DFT results

first transition state in the aqueous cleavage of the Si-N bond of Si(CH3)(OH)2-NHSiH3 (a cluster model of SiCN) by F⁻ with NH4⁺, 3 further explicit waters, etchant at 1 mol/L, its parts already together, associative path; at this point: Si-F forms / ωB97M-V/SMD//B3LYP-D4 / Si-N Wiberg bond order (bond to the leaving group): 0.79 / intrinsic atomic orbital charge on the central Si: 1.77 e / intrinsic atomic orbital charge on the leaving N: -1.18 e / Si-F Wiberg bond order (forming bond): 0.15
intermediate along the aqueous pathway breaking the Si–N bond of the Si3N4 model cluster Si(OH)₃-NHSi(OH)₃ with anionic H₂F₃⁻, 3 further explicit waters, etchant at 1 mol/L, associative path; at this point: adduct / ωB97M-V/SMD//B3LYP-D4 / Si-N Wiberg bond order (bond to the leaving group): 0.39 / intrinsic atomic orbital charge on the central Si: 1.90 e / intrinsic atomic orbital charge on the leaving N: -0.96 e / Si-F Wiberg bond order (new bond): 0.52
TS2 for the aqueous acid hydrolysis of the Si-N bond in the SiF₃-NHSiF₃ silicon nitride cluster by H₃O⁺, 3 further explicit waters, etchant at 1 mol/L, associative path; at this point: H transfer / ωB97M-V/SMD//B3LYP-D4 / Si-N Wiberg bond order (bond to the leaving group): 0.72 / intrinsic atomic orbital charge on the central Si: 2.00 e / intrinsic atomic orbital charge on the leaving N: -1.23 e
2nd intermediate of water, aided by H₃PO₄, cleaving the Si–N bond of SiF₃–N(CH₃)₂ (cluster model, SiCN) in aqueous solution, 3 further explicit waters, etchant at 1 mol/L, associative path; at this point: adduct / ωB97M-V/SMD//B3LYP-D4 / Si-N Wiberg bond order (bond to the leaving group): 0.44 / intrinsic atomic orbital charge on the central Si: 1.93 e / intrinsic atomic orbital charge on the leaving N: -0.48 e
first TS of Si-N cleavage (SiCN cluster model Si(CH₃)(NH₂)₂-NHSiH₃, etchant H₃PO₄ with H₃O⁺, aqueous), 3 further explicit waters, etchant at 1 mol/L, its parts already together, associative path; at this point: Si-O forms / ωB97M-V/SMD//B3LYP-D4 / Si-N Wiberg bond order (bond to the leaving group): 0.91 / intrinsic atomic orbital charge on the central Si: 1.70 e / intrinsic atomic orbital charge on the leaving N: -1.15 e / Si-O Wiberg bond order (forming bond): 0.17
intermediate INT1 of aqueous-phase Si–N bond scission by HF₂⁻ in the Si3N4 model cluster Si(OH)₃-NHSiH₃, 1 further explicit water, etchant at 1 mol/L, associative path; at this point: adduct / ωB97M-V/SMD//B3LYP-D4 / Si-N Wiberg bond order (bond to the leaving group): 0.74 / intrinsic atomic orbital charge on the central Si: 1.87 e / intrinsic atomic orbital charge on the leaving N: -1.19 e / Si-F Wiberg bond order (new bond): 0.45
second intermediate of the SiF₃–NHCH₃ cluster (modelling SiCN) during hydrolytic cleavage of its Si–N bond in water, 3 further explicit waters, in pure water, associative path; at this point: adduct / ωB97M-V/SMD//B3LYP-D4 / Si-N Wiberg bond order (bond to the leaving group): 0.74 / intrinsic atomic orbital charge on the central Si: 1.96 e / intrinsic atomic orbital charge on the leaving N: -0.86 e / Si-O Wiberg bond order (new bond): 0.65
first intermediate in the aqueous acid hydrolysis of the Si-N bond of SiF₃-N(SiH₃)₂ (a cluster model of silicon nitride) with H₃O⁺, 4 further explicit waters, etchant at 1 mol/L, associative path; at this point: adduct / ωB97M-V/SMD//B3LYP-D4 / Si-N Wiberg bond order (bond to the leaving group): 0.75 / intrinsic atomic orbital charge on the central Si: 1.98 e / intrinsic atomic orbital charge on the leaving N: -1.33 e / Si-O Wiberg bond order (new bond): 0.53
the fourth transition state in the aqueous cleavage of the Si-N bond of Si(NH2)2F-NHSiH3 (a cluster model of silicon nitride) by HF2⁻, 6 further explicit waters, etchant at 1 mol/L, associative path; at this point: 2 H transfers / ωB97M-V/SMD//B3LYP-D4 / Si-N Wiberg bond order (bond to the leaving group): 0.46 / intrinsic atomic orbital charge on the central Si: 1.84 e / intrinsic atomic orbital charge on the leaving N: -0.94 e
third intermediate of the wet etch of Si₃N₄ by aqueous HF₂⁻, for cleavage of the Si-N bond of the cluster Si(NH₂)₂(OH)-NHSiH₃, 4 further explicit waters, etchant at 1 mol/L, associative path; at this point: adduct / ωB97M-V/SMD//B3LYP-D4 / Si-N Wiberg bond order (bond to the leaving group): 0.36 / intrinsic atomic orbital charge on the central Si: 1.81 e / intrinsic atomic orbital charge on the leaving N: -0.96 e / Si-F Wiberg bond order (new bond): 0.49
third transition state in the aqueous cleavage of the Si-N bond of SiF₃-NHSi(CH₃)₃ (a cluster model of SiCN) by acid hydrolysis with H₃O⁺, 3 further explicit waters, etchant at 1 mol/L, associative path; at this point: H transfer / ωB97M-V/SMD//B3LYP-D4 / Si-N Wiberg bond order (bond to the leaving group): 0.56 / intrinsic atomic orbital charge on the central Si: 2.02 e / intrinsic atomic orbital charge on the leaving N: -0.95 e
first transition state in the aqueous cleavage of the Si-N bond of Si(NH2)2-NH in the ring Si(NH2)2NH(SiH2NH)3 (a cluster model of silicon nitride) by water, 3 further explicit waters, in pure water, associative path; at this point: Si-O forms / ωB97M-V/SMD//B3LYP-D4 / Si-N Wiberg bond order (bond to the leaving group): 0.73 / intrinsic atomic orbital charge on the central Si: 1.73 e / intrinsic atomic orbital charge on the leaving N: -1.19 e / Si-O Wiberg bond order (forming bond): 0.15
the first intermediate in the aqueous cleavage of the Si-N bond of Si(NH2)(OH)2-N(SiH3)2 (a cluster model of silicon nitride) by OH⁻ with N(CH3)4⁺, 3 further explicit waters, etchant at 1 mol/L, its parts already together, associative path; at this point: adduct / ωB97M-V/SMD//B3LYP-D4 / Si-N Wiberg bond order (bond to the leaving group): 0.66 / intrinsic atomic orbital charge on the central Si: 1.76 e / intrinsic atomic orbital charge on the leaving N: -1.32 e
the second intermediate in the aqueous cleavage of the Si-N bond of Si(CH3)2(NH2)-NHSiH3 (a cluster model of SiCN) by two HF, 3 further explicit waters, etchant at 1 mol/L, its parts already together, associative path; at this point: adduct / ωB97M-V/SMD//B3LYP-D4 / Si-N Wiberg bond order (bond to the leaving group): 0.43 / intrinsic atomic orbital charge on the central Si: 1.65 e / intrinsic atomic orbital charge on the leaving N: -0.95 e / Si-F Wiberg bond order (new bond): 0.58
the second intermediate in the aqueous cleavage of the Si-N bond of Si(NH2)F2-N(SiH3)2 (a cluster model of silicon nitride) by two HF, 3 further explicit waters, etchant at 1 mol/L, its parts already together, associative path; at this point: adduct / ωB97M-V/SMD//B3LYP-D4 / Si-N Wiberg bond order (bond to the leaving group): 0.61 / intrinsic atomic orbital charge on the central Si: 1.91 e / intrinsic atomic orbital charge on the leaving N: -1.33 e
the intermediate in the aqueous cleavage of the Si-N bond of SiH(OH)2-NHSiH3 (a cluster model of silicon nitride) by two HF, 3 further explicit waters, etchant at 1 mol/L, its parts already together, associative path; at this point: adduct / ωB97M-V/SMD//B3LYP-D4 / Si-N Wiberg bond order (bond to the leaving group): 0.37 / intrinsic atomic orbital charge on the central Si: 1.65 e / intrinsic atomic orbital charge on the leaving N: -0.95 e / Si-F Wiberg bond order (new bond): 0.52
first transition state in the aqueous cleavage of the Si-N bond of Si(OSiH3)2(NH2)-NHSiH3 (a cluster model of silicon oxynitride) by HF with H3PO4, 3 further explicit waters, etchant at 1 mol/L, its parts already together, associative path; at this point: Si-O forms / ωB97M-V/SMD//B3LYP-D4 / Si-N Wiberg bond order (bond to the leaving group): 0.83 / intrinsic atomic orbital charge on the central Si: 1.86 e / intrinsic atomic orbital charge on the leaving N: -1.18 e / Si-O Wiberg bond order (forming bond): 0.13
first transition state in aqueous cleavage of the Si-N bond of Si(NH₂)(OH)₂-N(SiH₃)₂ (cluster model of silicon nitride) by HF with HCl, 3 further explicit waters, etchant at 1 mol/L, its parts already together, associative path; at this point: Si-F forms / ωB97M-V/SMD//B3LYP-D4 / Si-N Wiberg bond order (bond to the leaving group): 0.77 / intrinsic atomic orbital charge on the central Si: 1.86 e / intrinsic atomic orbital charge on the leaving N: -1.34 e / Si-F Wiberg bond order (forming bond): 0.12
first transition state in the aqueous cleavage of the Si-N bond of Si(NHSiH3)2(NH2)-NH2 (a cluster model of silicon nitride) by two HF, 3 further explicit waters, etchant at 1 mol/L, its parts already together, associative path; at this point: Si-F forms and H transfer / ωB97M-V/SMD//B3LYP-D4 / Si-N Wiberg bond order (bond to the leaving group): 0.54 / intrinsic atomic orbital charge on the central Si: 1.76 e / intrinsic atomic orbital charge on the leaving N: -0.78 e / Si-F Wiberg bond order (forming bond): 0.09
aqueous SiF2-NH in the ring SiF2NH(SiH2NH)3, before any attack on the bond shown by the dash / ωB97M-V/SMD//B3LYP-D4 / Si-N Wiberg bond order (bond to the leaving group): 0.81 / intrinsic atomic orbital charge on the central Si: 1.96 e / intrinsic atomic orbital charge on the leaving N: -1.21 e / HOMO energy: -9.672 eV / LUMO energy (may be a diffuse state): 0.841 eV
fourth transition state in the aqueous cleavage of the Si-N bond of Si(NHSiH3)2F-NHSiH3 (a cluster model of silicon nitride) by HF with H3PO4, 3 further explicit waters, etchant at 1 mol/L, its parts already together, associative path; at this point: 2 H transfers / ωB97M-V/SMD//B3LYP-D4 / Si-N Wiberg bond order (bond to the leaving group): 0.60 / intrinsic atomic orbital charge on the leaving N: -1.12 e
the third transition state in the aqueous cleavage of the Si-N bond of Si(NH2)F2-NHSiH3 (a cluster model of silicon nitride) by HF with HCl, 3 further explicit waters, etchant at 1 mol/L, its parts already together, associative path; at this point: Si-O forms / ωB97M-V/SMD//B3LYP-D4 / Si-N Wiberg bond order (bond to the leaving group): 0.53 / intrinsic atomic orbital charge on the central Si: 2.00 e / intrinsic atomic orbital charge on the leaving N: -0.94 e / Si-O Wiberg bond order (forming bond): 0.05
the second transition state in the aqueous cleavage of the Si-N bond of Si(CH3)(OH)2-NHSiH3 (a cluster model of SiCN) by two HF, 3 further explicit waters, etchant at 1 mol/L, its parts already together, associative path; at this point: Si-N breaks / ωB97M-V/SMD//B3LYP-D4 / Si-N Wiberg bond order (bond to the leaving group): 0.17 / intrinsic atomic orbital charge on the central Si: 1.85 e / intrinsic atomic orbital charge on the leaving N: -0.98 e
the second transition state in the aqueous cleavage of the Si-N bond of Si(OSi(OH)3)(OH)2-NHSiH3 (a cluster model of nitride with silica on it) by H2F3⁻, 3 further explicit waters, etchant at 1 mol/L, associative path; at this point: Si-N breaks / ωB97M-V/SMD//B3LYP-D4 / Si-N Wiberg bond order (bond to the leaving group): 0.18 / intrinsic atomic orbital charge on the central Si: 1.95 e / intrinsic atomic orbital charge on the leaving N: -0.98 e
TS3 for NH₃-assisted Si–N hydrolysis of Si(NHSiH₃)(NH₂)₂-NHSiH₃ (Si3N4 cluster model) in water, 3 further explicit waters, etchant at 1 mol/L, associative path; at this point: 2 H transfers / ωB97M-V/SMD//B3LYP-D4 / Si-N Wiberg bond order (bond to the leaving group): 0.50 / intrinsic atomic orbital charge on the central Si: 1.72 e / intrinsic atomic orbital charge on the leaving N: -1.03 e
second reaction intermediate for cleavage of the Si–N bond in Si(NH₂)₃-NH₂ (silicon nitride cluster model) by HF₂⁻ in aqueous solution, no further explicit waters, etchant at 1 mol/L, associative path; at this point: adduct / ωB97M-V/SMD//B3LYP-D4 / Si-N Wiberg bond order (bond to the leaving group): 0.42 / intrinsic atomic orbital charge on the central Si: 1.76 e / intrinsic atomic orbital charge on the leaving N: -0.80 e / Si-F Wiberg bond order (new bond): 0.46
second reaction intermediate for cleavage of the Si–N bond in SiF₃-N(SiH₃)₂ (silicon nitride cluster model) by HF₂⁻ in aqueous solution, 1 further explicit water, etchant at 1 mol/L, associative path; at this point: adduct / ωB97M-V/SMD//B3LYP-D4 / Si-N Wiberg bond order (bond to the leaving group): 0.36 / intrinsic atomic orbital charge on the central Si: 1.97 e / intrinsic atomic orbital charge on the leaving N: -1.09 e / Si-O Wiberg bond order (new bond): 0.54
third intermediate in the aqueous cleavage of the Si-N bond of Si(OH)-NH at a corner of the cage Si4(NH)6, whose other corners bear H (a cluster model of silicon nitride) by H3PO4, 3 further explicit waters, etchant at 1 mol/L, associative path; at this point: adduct / ωB97M-V/SMD//B3LYP-D4 / Si-N Wiberg bond order (bond to the leaving group): 0.77 / intrinsic atomic orbital charge on the central Si: 1.78 e / intrinsic atomic orbital charge on the leaving N: -1.19 e
the second intermediate in the aqueous cleavage of the Si-N bond of Si(NHSiH3)2(OH)-NHSiH3 (a cluster model of silicon nitride) by HO2⁻ (keeping its O-O bond), 3 further explicit waters, etchant at 1 mol/L, associative path; at this point: adduct / ωB97M-V/SMD//B3LYP-D4 / Si-N Wiberg bond order (bond to the leaving group): 0.75 / intrinsic atomic orbital charge on the central Si: 1.74 e / intrinsic atomic orbital charge on the leaving N: -1.18 e
the fourth transition state in the aqueous cleavage of the Si-N bond of Si(NH2)3-NHSiF3 (a cluster model of silicon nitride) by HF with H3O⁺, 3 further explicit waters, etchant at 1 mol/L, its parts already together, associative path; at this point: 4 H transfers / ωB97M-V/SMD//B3LYP-D4 / Si-N Wiberg bond order (bond to the leaving group): 0.59 / intrinsic atomic orbital charge on the central Si: 1.77 e / intrinsic atomic orbital charge on the leaving N: -1.21 e
first intermediate formed when aqueous HF cleaves the Si-N bond of the silicon nitride model cluster SiF₃-N(SiH₃)₂, 6 further explicit waters, etchant at 1 mol/L, associative path; at this point: adduct / ωB97M-V/SMD//B3LYP-D4 / Si-N Wiberg bond order (bond to the leaving group): 0.76 / intrinsic atomic orbital charge on the central Si: 1.98 e / intrinsic atomic orbital charge on the leaving N: -1.33 e
the second transition state in the aqueous cleavage of the Si-N bond of Si(NH2)3-N(CH3)SiH3 (a cluster model of SiCN) by HF with H3O⁺, 3 further explicit waters, etchant at 1 mol/L, its parts already together, associative path; at this point: 2 H transfers / ωB97M-V/SMD//B3LYP-D4 / Si-N Wiberg bond order (bond to the leaving group): 0.76 / intrinsic atomic orbital charge on the central Si: 1.73 e / intrinsic atomic orbital charge on the leaving N: -1.02 e